Simulation summary

Within r2SCAN, KCu2TaSe4 (space group Ama2) is found to have a total (electronic + ionic) dielectric constant ε_0 for screening of a point charge of 11.8.